When Pd2Au3In3 [#189] is calculated with PET-OMat-S (machine-learned potential), the elastic stiffness constant C44 is 35.11 GPa, the Poisson's ratio (Voigt–Reuss–Hill average) is 0.357, the longitudinal sound speed in the polycrystalline material is 3.420 km/s, the vt (polycrystal) is 1.613 km/s and the θD from elastic constants is 202.3 K. We ran PBEsol on Al6PAs5 [#21] and found that its static relative permittivity is 11.4.